Relaxed structures from a DFT study of the reaction O-Ta(NMe2)3(OH)* + H2O → O-Ta(NMe2)2(OH)2* + HNMe2 (co-reactant's ligand exchange; following O-H* + Ta(NMe2)5 → O-Ta(NMe2)4* + HNMe2 and then O-Ta(NMe2)4* + H2O → O-Ta(NMe2)3(OH)* + HNMe2; the grafted Ta is bonded to one O of the surface) on α-cristobalite SiO2(101) with 4.9 single silanols per nm²

They can include metastable forms, forms that only their symmetry keeps from distorting, and reference structures, such as a clean host or a free molecule. Many lattices were held, and may come from another functional. Learned potentials proposed many of the starting structures, and made any amorphous part.

A slab (6 C, 36 H, 3 N, 66 O, 32 Si and 1 Ta atoms), relaxed in r2SCAN+rVV10 with the first 40 atoms held:
144
Lattice="12.8567 0 0 -2.0524 12.6918 0 0 0 27.5" pbc="T T F"
H 7.08 2.814 6
H 3.353 5.987 6
H -0.375 9.16 6
H 8.755 12.333 6
H 1.73 0.184 6.474
H 10.859 3.357 6.474
H 7.132 6.53 6.474
H 3.405 9.703 6.474
O 5.86 1.102 7.332
O 2.133 4.275 7.332
O 11.262 7.448 7.332
O 7.535 10.621 7.332
Si 6.589 2.542 7.355
Si 2.862 5.715 7.355
Si -0.866 8.888 7.355
Si 8.264 12.061 7.355
Si 2.254 0.294 7.843
O 9.266 0.518 7.774
Si 11.383 3.467 7.843
O 5.539 3.691 7.774
Si 7.656 6.64 7.843
O 1.812 6.864 7.774
Si 3.929 9.813 7.843
O 10.942 10.037 7.774
O 0 2.816 7.898
O 9.129 5.989 7.898
O 5.402 9.162 7.898
O 1.675 12.335 7.898
Si 5.232 0.017 8.345
O 2.383 1.84 8.29
Si 1.505 3.19 8.345
O 11.512 5.013 8.29
Si 10.634 6.363 8.345
O 7.785 8.186 8.29
Si 6.907 9.536 8.345
O 4.058 11.358 8.29
O 7.806 2.577 8.414
O 4.078 5.75 8.414
O 0.351 8.923 8.414
O 9.48 12.096 8.414
Si 10.774 11.238 8.849
Si 9.111 1.721 8.852
O 10.41 2.679 8.865
Si 5.378 4.893 8.859
O 6.681 5.848 8.865
Si 1.648 8.064 8.853
O 2.953 9.02 8.868
O -0.771 12.185 8.869
O 5.214 0.618 9.847
O 1.546 3.854 9.811
O 10.678 7.015 9.817
O 6.939 10.151 9.835
O 1.434 7.479 10.344
O 10.509 10.672 10.336
O 8.953 1.157 10.356
O 5.203 4.337 10.37
O 0.2 2.115 11.22
O 9.194 5.352 11.199
Si 9.996 6.758 11.248
Si 4.637 0.422 11.338
Si 0.9 3.574 11.255
O 5.454 8.558 11.31
Si 6.284 9.951 11.292
O 1.805 11.703 11.469
O -0.18 4.729 11.592
O 8.982 7.965 11.583
O 5.324 11.207 11.597
O 3.637 1.636 11.71
Si 11.066 10.829 11.846
Si 9.474 1.392 11.874
Si 5.684 4.561 11.905
Si 1.913 7.654 11.88
O -0.328 10.158 11.916
O 10.95 0.789 12.109
O 3.391 7.039 12.082
O 9.568 2.963 12.241
O 7.156 3.944 12.154
O 5.799 6.131 12.28
O 2.03 9.207 12.306
O -1.617 12.382 12.265
O 5.872 0.492 12.392
Si 12.508 1.099 12.366
O 2.062 3.657 12.372
Si 8.708 4.323 12.358
O 11.148 6.743 12.385
Si 4.909 7.477 12.39
O 7.449 9.934 12.417
Si 1.151 10.564 12.424
Si -0.401 5.858 12.735
Si 3.362 2.801 12.813
O 0.88 6.84 12.827
Si 8.772 9.064 12.756
O 10.044 10.061 12.839
Si 5.143 12.295 12.789
O 8.452 0.626 12.852
O 4.647 3.788 12.877
O -0.109 1.794 13.823
O 8.95 5.023 13.815
O 4.98 8.124 13.893
O 1.106 11.008 13.976
H 5.075 0.44 14.061
H 0.809 1.791 14.143
H 9.866 4.992 14.133
O 2.955 2.172 14.249
O -0.766 5.132 14.15
H 8.715 7.382 14.228
O 8.477 8.316 14.169
H 5.862 8.353 14.217
O 4.916 11.595 14.193
H -0.4 4.25 14.295
H 1.604 11.824 14.316
H 3.523 1.461 14.641
O 4.643 0.183 14.895
H 6.849 2.709 14.876
H 3.735 9.461 14.86
H 2.321 10.137 14.907
H 6.722 10.536 15.053
O 3.146 9.993 15.427
H 8.963 1.646 15.581
H 5.358 2.286 15.743
C 6.44 2.358 15.836
Ta 4.148 11.986 16.023
C 6.749 10.294 16.114
N 7.033 1.081 16.221
H 6.744 9.201 16.241
C 8.454 1.281 16.485
H 7.705 10.647 16.528
H 6.675 3.124 16.588
H 8.926 0.351 16.796
N 5.625 10.898 16.814
H 8.595 2.035 17.272
N 2.899 11.913 17.581
H 2.548 9.837 17.674
H 1.089 10.837 17.814
H 5.052 1.304 17.912
H 3.413 0.618 17.978
C 2.155 10.767 18.078
C 4.47 0.437 18.224
C 5.699 10.538 18.226
H 5.676 9.446 18.352
H 6.644 10.895 18.66
H 4.873 10.978 18.782
H 2.215 10.728 19.176
H 4.543 0.349 19.318

A slab (6 C, 36 H, 3 N, 66 O, 32 Si and 1 Ta atoms), relaxed in r2SCAN+rVV10 with the first 40 atoms held:
144
Lattice="12.8567 0 0 -2.0524 12.6918 0 0 0 27.5" pbc="T T F"
H 7.08 2.814 6
H 3.353 5.987 6
H -0.375 9.16 6
H 8.755 12.333 6
H 1.73 0.184 6.474
H 10.859 3.357 6.474
H 7.132 6.53 6.474
H 3.405 9.703 6.474
O 5.86 1.102 7.332
O 2.133 4.275 7.332
O 11.262 7.448 7.332
O 7.535 10.621 7.332
Si 6.589 2.542 7.355
Si 2.862 5.715 7.355
Si -0.866 8.888 7.355
Si 8.264 12.061 7.355
Si 2.254 0.294 7.843
O 9.266 0.518 7.774
Si 11.383 3.467 7.843
O 5.539 3.691 7.774
Si 7.656 6.64 7.843
O 1.812 6.864 7.774
Si 3.929 9.813 7.843
O 10.942 10.037 7.774
O 0 2.816 7.898
O 9.129 5.989 7.898
O 5.402 9.162 7.898
O 1.675 12.335 7.898
Si 5.232 0.017 8.345
O 2.383 1.84 8.29
Si 1.505 3.19 8.345
O 11.512 5.013 8.29
Si 10.634 6.363 8.345
O 7.785 8.186 8.29
Si 6.907 9.536 8.345
O 4.058 11.358 8.29
O 7.806 2.577 8.414
O 4.078 5.75 8.414
O 0.351 8.923 8.414
O 9.48 12.096 8.414
Si 9.109 1.721 8.854
O 10.409 2.679 8.864
Si 5.38 4.894 8.854
O 6.681 5.851 8.864
Si 1.649 8.064 8.851
O 2.952 9.02 8.868
Si 10.776 11.238 8.851
O -0.772 12.188 8.869
O 5.216 0.628 9.832
O 1.546 3.838 9.823
O 10.68 7.02 9.814
O 6.906 10.171 9.831
O 1.451 7.462 10.339
O 10.533 10.667 10.341
O 8.949 1.16 10.361
O 5.209 4.333 10.361
O 0.156 2.14 11.244
O 9.194 5.367 11.201
Si 9.992 6.776 11.243
Si 4.614 0.472 11.317
Si 0.893 3.582 11.27
O 5.426 8.597 11.321
Si 6.253 9.995 11.295
O 1.773 11.757 11.47
O 3.609 1.704 11.605
O -0.162 4.766 11.594
O 8.976 7.985 11.563
O 5.288 11.241 11.628
Si 9.451 1.398 11.885
Si 5.689 4.575 11.891
Si 1.924 7.675 11.871
Si 11.069 10.838 11.859
O -0.32 10.187 11.979
O 10.922 0.786 12.137
O 3.395 7.056 12.121
O 9.562 2.973 12.241
O 7.157 3.959 12.158
O 5.811 6.152 12.239
O 2.056 9.239 12.236
O -1.636 12.396 12.265
O 5.836 0.582 12.361
Si 12.48 1.106 12.38
O 2.036 3.641 12.415
Si 8.708 4.336 12.359
O 11.142 6.769 12.382
Si 4.921 7.491 12.391
O 7.44 9.97 12.399
Si 1.182 10.591 12.428
Si -0.397 5.897 12.732
Si 8.751 9.085 12.732
Si 3.378 2.804 12.778
O 0.875 6.892 12.828
O 10.034 10.066 12.841
Si 5.064 12.368 12.784
O 8.417 0.647 12.864
O 4.636 3.823 12.858
O -0.127 1.78 13.847
O 8.956 5.039 13.815
O 5.059 8.104 13.907
O 1.229 10.968 13.993
H 9.875 5.013 14.126
O 8.417 8.314 14.131
H 0.791 1.756 14.158
O 3.071 2.089 14.197
O -0.76 5.174 14.151
H 8.696 7.39 14.195
H 5.968 8.271 14.196
O 4.777 11.699 14.194
H -0.374 4.304 14.307
H 1.678 11.776 14.406
H 3.701 1.41 14.54
H 6.035 1.905 14.875
H 3.895 9.343 14.939
H 2.508 10.054 14.892
H 7.718 2.454 14.971
O 4.515 0.048 15.334
H 7.101 11.66 15.309
O 3.282 9.882 15.475
C 6.852 2.127 15.561
H 7.399 9.946 15.672
H 3.946 0.165 16.105
C 7.114 10.914 16.106
Ta 4.28 11.897 16.096
H 6.546 2.966 16.201
N 7.198 0.96 16.37
H 9.185 1.611 16.637
N 5.818 10.832 16.773
H 7.899 11.191 16.825
H 1.568 10.541 17.017
C 8.324 1.271 17.232
H 6.134 8.849 17.411
H 8.625 0.395 17.807
C 5.842 9.829 17.818
N 3.223 11.6 17.784
H 8.067 2.08 17.93
C 1.959 10.917 17.963
H 4.857 9.733 18.274
H 1.208 11.59 18.408
H 2.061 10.059 18.645
H 6.577 10.086 18.596
H 4.664 12.624 18.936
C 3.687 12.15 19.046
H 5.038 0.213 19.434
H 3.777 11.363 19.81

A slab (6 C, 36 H, 3 N, 66 O, 32 Si and 1 Ta atoms), relaxed in r2SCAN+rVV10 with the first 40 atoms held:
144
Lattice="12.8567 0 0 -2.0524 12.6918 0 0 0 27.5" pbc="T T F"
H 7.08 2.814 6
H 3.353 5.987 6
H -0.375 9.16 6
H 8.755 12.333 6
H 1.73 0.184 6.474
H 10.859 3.357 6.474
H 7.132 6.53 6.474
H 3.405 9.703 6.474
O 5.86 1.102 7.332
O 2.133 4.275 7.332
O 11.262 7.448 7.332
O 7.535 10.621 7.332
Si 6.589 2.542 7.355
Si 2.862 5.715 7.355
Si -0.866 8.888 7.355
Si 8.264 12.061 7.355
Si 2.254 0.294 7.843
O 9.266 0.518 7.774
Si 11.383 3.467 7.843
O 5.539 3.691 7.774
Si 7.656 6.64 7.843
O 1.812 6.864 7.774
Si 3.929 9.813 7.843
O 10.942 10.037 7.774
O 0 2.816 7.898
O 9.129 5.989 7.898
O 5.402 9.162 7.898
O 1.675 12.335 7.898
Si 5.232 0.017 8.345
O 2.383 1.84 8.29
Si 1.505 3.19 8.345
O 11.512 5.013 8.29
Si 10.634 6.363 8.345
O 7.785 8.186 8.29
Si 6.907 9.536 8.345
O 4.058 11.358 8.29
O 7.806 2.577 8.414
O 4.078 5.75 8.414
O 0.351 8.923 8.414
O 9.48 12.096 8.414
Si 9.111 1.722 8.846
O 10.409 2.681 8.866
Si 5.378 4.89 8.854
O 6.679 5.848 8.866
Si 1.65 8.065 8.86
O 2.954 9.022 8.865
Si 10.774 11.236 8.851
O -0.773 12.187 8.868
O 5.215 0.642 9.836
O 1.539 3.856 9.809
O 10.673 7.02 9.817
O 6.921 10.171 9.83
O 8.96 1.142 10.348
O 5.212 4.279 10.346
O 10.513 10.664 10.335
O 1.469 7.498 10.363
O 0.178 2.146 11.241
O 9.186 5.385 11.215
Si 4.624 0.429 11.319
Si 0.897 3.596 11.258
Si 10.002 6.785 11.257
O 5.489 8.565 11.327
Si 6.3 9.964 11.303
O 1.83 11.694 11.427
O -0.168 4.763 11.595
O 8.998 7.994 11.605
O 3.616 1.63 11.711
O 5.33 11.208 11.651
Si 11.091 10.835 11.838
Si 9.491 1.407 11.852
Si 5.704 4.524 11.872
Si 1.951 7.689 11.903
O -0.305 10.166 11.901
O 10.947 0.78 12.128
O 3.428 7.073 12.12
O 9.601 2.979 12.198
O 7.176 3.905 12.151
O 5.826 6.098 12.18
O -1.605 12.396 12.228
O 2.048 9.24 12.331
O 5.864 0.512 12.37
Si 12.512 1.1 12.372
O 2.075 3.682 12.359
Si 8.722 4.325 12.35
O 11.16 6.768 12.387
Si 4.971 7.456 12.396
O 7.489 9.993 12.398
Si 1.164 10.596 12.433
Si -0.38 5.895 12.739
O 8.425 0.698 12.848
Si 3.359 2.807 12.808
O 0.905 6.868 12.835
Si 8.789 9.109 12.764
Si 5.129 12.324 12.799
O 4.677 3.759 12.868
O 10.08 10.078 12.853
O -0.103 1.764 13.841
O 8.956 4.972 13.829
O 5.153 7.997 13.91
O 1.028 11.138 13.935
H 5.078 0.503 14.001
H 9.876 4.962 14.139
H 0.818 1.762 14.154
O -0.753 5.175 14.156
H 6.049 8.22 14.199
O 8.434 8.39 14.182
O 2.953 2.212 14.254
H -0.342 4.321 14.337
H 8.791 7.509 14.336
H 1.634 11.807 14.338
O 4.914 11.751 14.265
H 7.74 1.688 14.44
H 3.556 1.524 14.654
O 4.704 0.36 14.886
H 3.507 9.756 14.878
H 6.465 2.377 14.982
H 9.214 0.141 15.151
O 7.161 1.751 15.219
H 2.031 9.369 15.782
C 3.104 9.577 15.873
Ta 4.213 12.335 16.071
H 8.03 11.759 16.247
C 7.301 12.581 16.202
H 3.603 8.688 16.28
H 9.801 0.755 16.714
N 3.326 10.728 16.75
N 6.052 12.182 16.819
H 3.605 0.383 17.151
H 3.943 2.119 17.281
N 5.63 0.848 17.532
C 4.207 1.127 17.676
H 6.217 2.819 18.03
H 1.75 10.221 18.048
H 6.873 10.665 18.037
C 2.82 10.469 18.085
C 6.285 11.589 18.124
H 7.482 1.584 18.18
C 6.418 1.776 18.319
H 3.34 9.612 18.535
H 5.343 11.352 18.623
H 3.924 1.106 18.738
H 2.957 11.341 18.724
H 6.846 12.278 18.775
H 6.175 1.684 19.388

A slab (6 C, 36 H, 3 N, 66 O, 32 Si and 1 Ta atoms), relaxed in r2SCAN+rVV10 with the first 40 atoms held:
144
Lattice="12.8567 0 0 -2.0524 12.6918 0 0 0 27.5" pbc="T T F"
H 7.08 2.814 6
H 3.353 5.987 6
H -0.375 9.16 6
H 8.755 12.333 6
H 1.73 0.184 6.474
H 10.859 3.357 6.474
H 7.132 6.53 6.474
H 3.405 9.703 6.474
O 5.86 1.102 7.332
O 2.133 4.275 7.332
O 11.262 7.448 7.332
O 7.535 10.621 7.332
Si 6.589 2.542 7.355
Si 2.862 5.715 7.355
Si -0.866 8.888 7.355
Si 8.264 12.061 7.355
Si 2.254 0.294 7.843
O 9.266 0.518 7.774
Si 11.383 3.467 7.843
O 5.539 3.691 7.774
Si 7.656 6.64 7.843
O 1.812 6.864 7.774
Si 3.929 9.813 7.843
O 10.942 10.037 7.774
O 0 2.816 7.898
O 9.129 5.989 7.898
O 5.402 9.162 7.898
O 1.675 12.335 7.898
Si 5.232 0.017 8.345
O 2.383 1.84 8.29
Si 1.505 3.19 8.345
O 11.512 5.013 8.29
Si 10.634 6.363 8.345
O 7.785 8.186 8.29
Si 6.907 9.536 8.345
O 4.058 11.358 8.29
O 7.806 2.577 8.414
O 4.078 5.75 8.414
O 0.351 8.923 8.414
O 9.48 12.096 8.414
Si 10.774 11.238 8.849
Si 9.111 1.721 8.852
O 10.41 2.679 8.865
Si 5.378 4.893 8.859
O 6.681 5.848 8.865
Si 1.648 8.064 8.853
O 2.953 9.019 8.868
O -0.771 12.185 8.869
O 5.215 0.618 9.847
O 1.547 3.854 9.811
O 10.678 7.015 9.817
O 6.941 10.15 9.835
O 1.433 7.48 10.345
O 10.51 10.671 10.336
O 8.952 1.157 10.356
O 5.202 4.337 10.37
O 0.2 2.115 11.219
O 9.196 5.352 11.2
Si 9.997 6.759 11.249
Si 4.638 0.421 11.338
Si 0.901 3.574 11.255
O 5.455 8.556 11.31
Si 6.285 9.95 11.292
O 1.805 11.701 11.467
O -0.178 4.729 11.593
O 8.983 7.965 11.584
O 5.325 11.206 11.594
O 3.637 1.633 11.711
Si 11.066 10.83 11.846
Si 9.474 1.391 11.874
Si 5.684 4.56 11.905
Si 1.912 7.654 11.88
O -0.328 10.158 11.919
O 10.95 0.787 12.107
O 3.391 7.039 12.081
O 9.568 2.962 12.242
O 7.157 3.943 12.151
O 5.797 6.13 12.282
O 2.03 9.206 12.308
O -1.617 12.382 12.264
O 5.872 0.489 12.393
Si 12.508 1.098 12.365
O 2.063 3.655 12.373
Si 8.708 4.322 12.358
O 11.149 6.743 12.385
Si 4.909 7.476 12.39
O 7.449 9.933 12.418
Si 1.152 10.564 12.424
Si -0.4 5.858 12.737
Si 3.364 2.798 12.814
O 0.881 6.84 12.829
Si 8.773 9.064 12.756
O 10.044 10.062 12.84
Si 5.144 12.292 12.788
O 8.452 0.624 12.851
O 4.648 3.785 12.877
O -0.11 1.794 13.822
O 8.948 5.022 13.816
O 4.978 8.122 13.893
O 1.108 11.012 13.975
H 5.081 0.441 14.067
H 0.807 1.79 14.143
H 9.862 4.987 14.138
O -0.765 5.132 14.152
H 8.718 7.381 14.229
O 8.479 8.316 14.17
H 5.859 8.36 14.212
O 4.918 11.589 14.19
O 2.958 2.171 14.25
H -0.402 4.248 14.295
H 1.609 11.825 14.317
H 3.527 1.461 14.645
O 4.651 0.182 14.901
H 6.92 2.691 14.879
H 3.729 9.455 14.858
H 2.317 10.133 14.906
H 6.744 10.563 15.052
O 3.142 9.987 15.425
H 9.004 1.591 15.616
H 5.402 2.281 15.703
C 6.481 2.344 15.826
Ta 4.155 11.973 16.024
C 6.756 10.288 16.105
N 7.052 1.062 16.227
H 6.756 9.191 16.196
C 8.472 1.248 16.515
H 7.704 10.631 16.545
H 6.701 3.109 16.584
N 5.619 10.863 16.808
H 8.924 0.318 16.854
H 8.606 2.013 17.293
N 2.903 11.906 17.58
H 2.558 9.83 17.686
H 1.094 10.826 17.797
H 5.036 1.303 17.88
H 3.408 0.6 17.975
C 2.156 10.762 18.077
C 4.469 0.434 18.212
C 5.66 10.436 18.202
H 5.616 9.339 18.275
H 6.603 10.754 18.67
H 4.832 10.865 18.765
H 2.201 10.733 19.176
H 4.557 0.362 19.306

A slab (6 C, 34 H, 3 N, 65 O, 32 Si and 1 Ta atoms), relaxed in r2SCAN+rVV10 with the first 40 atoms held:
141
Lattice="12.8567 0 0 -2.0524 12.6918 0 0 0 27.5" pbc="T T F"
H 7.08 2.814 6
H 3.353 5.987 6
H -0.375 9.16 6
H 8.755 12.333 6
H 1.73 0.184 6.474
H 10.859 3.357 6.474
H 7.132 6.53 6.474
H 3.405 9.703 6.474
O 5.86 1.102 7.332
O 2.133 4.275 7.332
O 11.262 7.448 7.332
O 7.535 10.621 7.332
Si 6.589 2.542 7.355
Si 2.862 5.715 7.355
Si -0.866 8.888 7.355
Si 8.264 12.061 7.355
Si 2.254 0.294 7.843
O 9.266 0.518 7.774
Si 11.383 3.467 7.843
O 5.539 3.691 7.774
Si 7.656 6.64 7.843
O 1.812 6.864 7.774
Si 3.929 9.813 7.843
O 10.942 10.037 7.774
O 0 2.816 7.898
O 9.129 5.989 7.898
O 5.402 9.162 7.898
O 1.675 12.335 7.898
Si 5.232 0.017 8.345
O 2.383 1.84 8.29
Si 1.505 3.19 8.345
O 11.512 5.013 8.29
Si 10.634 6.363 8.345
O 7.785 8.186 8.29
Si 6.907 9.536 8.345
O 4.058 11.358 8.29
O 7.806 2.577 8.414
O 4.078 5.75 8.414
O 0.351 8.923 8.414
O 9.48 12.096 8.414
Si 9.111 1.722 8.85
Si 10.773 11.237 8.849
O 10.41 2.679 8.865
Si 5.377 4.891 8.855
O 6.68 5.848 8.865
Si 1.649 8.065 8.858
O 2.954 9.021 8.866
O -0.772 12.185 8.869
O 5.226 0.629 9.843
O 1.549 3.853 9.811
O 10.683 7.016 9.817
O 6.923 10.16 9.834
O 10.498 10.665 10.332
O 8.953 1.154 10.354
O 5.197 4.3 10.351
O 1.458 7.496 10.36
O 0.2 2.116 11.22
O 9.205 5.346 11.191
Si 10.005 6.753 11.248
Si 4.637 0.408 11.326
Si 0.906 3.572 11.257
O 5.475 8.542 11.313
Si 6.289 9.941 11.299
O 1.836 11.674 11.42
O -0.166 4.732 11.599
O 8.987 7.955 11.589
O 5.312 11.178 11.645
O 3.623 1.607 11.711
Si 11.074 10.82 11.835
Si 9.485 1.39 11.867
Si 5.693 4.525 11.879
Si 1.931 7.675 11.902
O -0.32 10.15 11.882
O 10.956 0.778 12.103
O 7.169 3.912 12.118
O 3.408 7.059 12.119
O 9.585 2.96 12.236
O 5.809 6.096 12.226
O -1.614 12.374 12.248
Si 8.712 4.312 12.342
O 2.028 9.224 12.342
O 5.867 0.49 12.391
Si 12.515 1.089 12.36
O 2.071 3.645 12.373
O 11.156 6.74 12.386
Si 4.946 7.453 12.397
O 7.47 9.945 12.407
Si 1.146 10.584 12.415
Si -0.386 5.864 12.739
O 8.46 0.623 12.846
Si 3.368 2.781 12.807
O 0.891 6.849 12.835
Si 8.782 9.064 12.752
O 10.063 10.048 12.842
Si 5.143 12.311 12.786
O 4.664 3.753 12.863
O -0.102 1.775 13.821
O 8.935 5.017 13.801
O 5.101 8.04 13.905
O 0.994 11.137 13.913
H 5.155 0.528 14.13
H 0.816 1.763 14.14
H 9.846 4.981 14.131
O -0.748 5.138 14.156
H 8.702 7.382 14.222
H 5.993 8.279 14.187
O 8.465 8.317 14.166
O 4.922 11.677 14.237
O 2.965 2.165 14.251
H -0.385 4.254 14.296
H 1.614 11.803 14.306
H 3.531 1.462 14.65
O 4.733 0.216 14.947
H 3.338 9.066 15.259
H 1.571 9.175 15.405
H 7.003 11.637 15.527
H 7.363 9.925 15.814
C 2.513 9.236 15.96
Ta 4.047 11.723 15.991
H 5.151 1.973 16.294
C 6.937 10.834 16.261
N 2.641 10.532 16.617
H 2.541 8.429 16.706
N 5.559 10.614 16.681
H 0.595 10.863 16.947
H 6.62 2.595 17.078
H 7.564 11.099 17.125
C 5.795 1.875 17.162
H 5.864 8.588 17.185
N 6.315 0.514 17.287
C 1.538 10.834 17.509
C 5.496 9.521 17.635
H 4.474 9.367 17.98
H 1.69 11.803 17.989
H 5.22 2.138 18.06
H 1.447 10.065 18.288
H 8.034 1.133 18.362
C 7.179 0.449 18.464
H 6.131 9.728 18.511
H 5.502 12.132 18.62
H 6.617 0.758 19.355

A slab (4 C, 29 H, 2 N, 66 O, 32 Si and 1 Ta atoms), relaxed in r2SCAN+rVV10 with the first 40 atoms held:
134
Lattice="12.8567 0 0 -2.0524 12.6918 0 0 0 27.5" pbc="T T F"
H 7.08 2.814 6
H 3.353 5.987 6
H -0.375 9.16 6
H 8.755 12.333 6
H 1.73 0.184 6.474
H 10.859 3.357 6.474
H 7.132 6.53 6.474
H 3.405 9.703 6.474
O 5.86 1.102 7.332
O 2.133 4.275 7.332
O 11.262 7.448 7.332
O 7.535 10.621 7.332
Si 6.589 2.542 7.355
Si 2.862 5.715 7.355
Si -0.866 8.888 7.355
Si 8.264 12.061 7.355
Si 2.254 0.294 7.843
O 9.266 0.518 7.774
Si 11.383 3.467 7.843
O 5.539 3.691 7.774
Si 7.656 6.64 7.843
O 1.812 6.864 7.774
Si 3.929 9.813 7.843
O 10.942 10.037 7.774
O 0 2.816 7.898
O 9.129 5.989 7.898
O 5.402 9.162 7.898
O 1.675 12.335 7.898
Si 5.232 0.017 8.345
O 2.383 1.84 8.29
Si 1.505 3.19 8.345
O 11.512 5.013 8.29
Si 10.634 6.363 8.345
O 7.785 8.186 8.29
Si 6.907 9.536 8.345
O 4.058 11.358 8.29
O 7.806 2.577 8.414
O 4.078 5.75 8.414
O 0.351 8.923 8.414
O 9.48 12.096 8.414
Si 9.107 1.718 8.857
O 10.408 2.676 8.864
Si 5.378 4.889 8.855
O 6.679 5.848 8.866
Si 1.65 8.066 8.853
O 2.954 9.02 8.868
Si 10.779 11.24 8.851
O -0.772 12.192 8.868
O 5.236 0.683 9.81
O 1.535 3.841 9.818
O 10.661 7.006 9.824
O 6.908 10.168 9.83
O 5.19 4.299 10.349
O 8.938 1.141 10.357
O 1.444 7.503 10.354
O 10.575 10.673 10.352
O 0.117 2.144 11.229
O 9.198 5.341 11.228
Si 4.621 0.445 11.275
Si 0.871 3.579 11.258
Si 9.989 6.755 11.263
O 5.491 8.525 11.307
Si 6.269 9.95 11.295
O 1.81 11.696 11.274
O 3.566 1.611 11.644
O -0.166 4.772 11.591
O 8.978 7.964 11.606
O 5.258 11.156 11.64
Si 9.425 1.354 11.891
Si 5.673 4.504 11.884
Si 1.931 7.679 11.889
Si 11.084 10.861 11.877
O 10.905 0.753 12.135
O 7.148 3.9 12.13
O 3.402 7.054 12.096
O -0.288 10.249 12.06
O 5.789 6.074 12.241
O 5.827 0.515 12.341
O 9.541 2.926 12.254
O 2.069 9.24 12.3
Si 1.253 10.622 12.349
O -1.634 12.421 12.288
Si 12.452 1.12 12.38
O 2.027 3.619 12.385
Si 8.693 4.294 12.367
O 11.149 6.763 12.393
Si 4.941 7.438 12.375
O 7.462 9.975 12.387
Si -0.391 5.891 12.744
Si 3.333 2.751 12.787
O 4.633 3.721 12.848
O 0.882 6.889 12.834
Si 8.763 9.091 12.754
O 10.057 10.065 12.841
Si 5.047 12.284 12.796
O 8.393 0.575 12.854
O -0.163 1.817 13.836
O 8.911 4.984 13.83
O 1.5 11.26 13.848
O 5.069 8.037 13.888
H 1.097 12.123 14.016
H 0.754 1.814 14.155
O 2.95 2.068 14.203
H 9.817 4.944 14.171
O -0.739 5.163 14.159
H 5.956 8.249 14.21
O 8.413 8.379 14.175
O 4.704 11.655 14.214
H -0.369 4.284 14.308
H 8.733 7.479 14.312
H 5.513 1.036 14.514
H 3.662 1.573 14.711
H 3.816 9.004 14.807
O 4.916 0.676 15.181
O 3.332 9.574 15.429
Ta 3.32 11.45 15.672
H 0.894 9.563 16.023
H 7.633 0.627 16.201
H -0.32 10.853 16.186
C 0.577 10.404 16.639
N 1.652 11.37 16.769
H 6.627 12.143 17.011
C 5.669 12.677 17.079
H 2.477 0.343 17.238
N 4.558 11.743 17.153
H 0.285 10.024 17.629
C 1.28 12.471 17.642
H 4.164 0.474 17.766
H 7.747 0.624 17.972
H 5.519 10.289 18.343
C 4.606 10.9 18.332
H 3.745 10.23 18.354
H 0.988 12.094 18.632
H 4.597 11.511 19.246
